Calculated properties

FrRbCu2Te2(0 1 0) surface [Cm], 6.5 Å slab
functional: HSE06
calculated energy band gap: 2.2 eV

vanadium dioxide [I4/m]
functional: GGA-PBEsol
calculated energy band gap: 0.0 eV
experiment: VO2 (monoclinic): band gap = 0.7 eV (semiconducting phase below 68 C)

SrScCuTe3 [P21/m], (010) surface, 4.2 Å film
functional: GGA-PBEsol
calculated energy band gap: 1.8 eV

GaInAs2(1 1 0) surface [Pmc2_1], 10.7 Å slab
functional: LDA
calculated energy band gap: 0.6 eV
experiment: Ga0.5In0.5As (alloy): band gap = 0.8 eV (polycrystal, 100 K, direct, n = 5e16 to 2.5e18 cm-3, photoconductivity)

TaNbC2 [R3m]
functional: HSE06
calculated energy band gap: 0.0 eV

Mg2Rh3In(1 0 0) surface [Cmmm], 11.0 Å slab
functional: GGA-PBEsol
calculated energy band gap: 0.0 eV

ScIn2CrO6 [R3]
functional: HSE06
calculated energy band gap: 3.5 eV

chromium(II) bromide(0 0 1) surface [P4_2/mnm], 7.5 Å slab
functional: PBEsol+DMFT
calculated energy band gap: 0.9 eV

Y2Cu2GeSn [P3m1], (11-20) surface, 8.7 Å film
functional: GGA-PBEsol
calculated energy band gap: 0.0 eV

HfTa2Al2(1 0 1) surface [P4/mbm], 10.8 Å slab
functional: rMS-RPBEl
calculated energy band gap: 0.0 eV

Zr2Ti2C3(0 1 0) surface [C2/m], 4.8 Å slab
functional: GGA-PBEsol
calculated energy band gap: 0.0 eV

NbSnS3Se [Pm]
functional: r²SCAN+D3(BJ)
calculated energy band gap: 0.0 eV